Computed values

Calculations on RuO4 adsorbed on Ru(0001) with a precoverage of 7.9 NH nm⁻² (1.02 nm² cell) with rev-vdW-DF2 (remark: this method missed its lab check on clean surfaces; the layer rearranges into a higher form than its reference, and a lower one may exist; an adsorbed state may be short-lived; it may split as it lands; a ligand has nearly left the adsorbed molecule) yield a change in adsorption energy from the clean surface (positive if weaker) of 1.19 eV. With rev-vdW-DF2, we obtain for NH2NH adsorbed on the Mo(110) surface with 2.3 preadsorbed Cp ligands per nm² (1.75 nm² cell) (remark: this method missed its lab check on clean surfaces; the clean surface's cell may differ in width) a change in adsorption energy from the clean surface (positive if weaker) of 0.26 eV. With r2SCAN+rVV10//rev-vdW-DF2, we obtain for adsorbed OH on CoSi(100) (mixed Co/Si termination, 15.4 Si/nm² preadsorbed) (1.17 nm² cell) (remark: the same calculation in rev-vdW-DF2 missed its lab check on clean surfaces; the surface itself rearranges; the energy of spin polarization is rev-vdW-DF2's; the slab's lower magnetic state isn't used) a change in adsorption energy from the clean surface (positive if weaker) of -0.29 eV. With rev-vdW-DF2, we obtain for Rh(CH2CHCH2)3 adsorbed on Rh(111) with a precoverage of 3.8 NH nm⁻² (1.57 nm² cell) (remark: this method missed its lab check on clean surfaces; it may split as it lands; it binds differently on the clean surface) a change in adsorption energy from the clean surface (positive if weaker) of 0.29 eV. Calculations on O2 adsorbed on Ir(111) precovered with 3.1 acac per nm² (1.61 nm² cell, acac: acetylacetonate) with RPBE//rev-vdW-DF2 (remark: the same calculation in rev-vdW-DF2 missed its lab check on clean surfaces; the layer rearranges into a lower form than its reference; an adsorbed state may be short-lived; the layer has a lower arrangement that the search missed; the search may have missed a lower arrangement of the layer; the clean surface's cell may differ in width) yield a change in adsorption energy from the clean surface (positive if weaker) of 0.57 eV. With r2SCAN+rVV10//rev-vdW-DF2, we obtain for SiH2Cl on Ni/Si-terminated NiSi(111) with preadsorbed Cp (1.9 nm⁻²) (1.54 nm² cell) (remark: the same calculation in rev-vdW-DF2 missed its lab check on clean surfaces; the clean surface's cell may differ in width) a change in adsorption energy from the clean surface (positive if weaker) of -0.05 eV. With optB88-vdW//rev-vdW-DF2, we obtain for atomic H adsorbed on Al/Ni-terminated NiAl(110) precovered with 3.7 (Cp) per nm² (1.64 nm² cell) (remark: the same calculation in rev-vdW-DF2 missed its lab check on clean surfaces; the clean surface's cell may differ in width) a change in adsorption energy from the clean surface (positive if weaker) of 0.03 eV. Calculations on Cu(acac)2 adsorbed on Al-terminated θ-CuAl2(001) precovered with 5.5 C2H5 per nm² (1.83 nm² cell, acac: acetylacetonate) with RPBE//rev-vdW-DF2 (remark: the same calculation in rev-vdW-DF2 missed its lab check on clean surfaces; the surface itself rearranges; it may split as it lands; a bond is so stretched that an adsorbate may be little more than its pieces; it binds differently on the clean surface) yield a change in adsorption energy from the clean surface (positive if weaker) of 2.57 eV.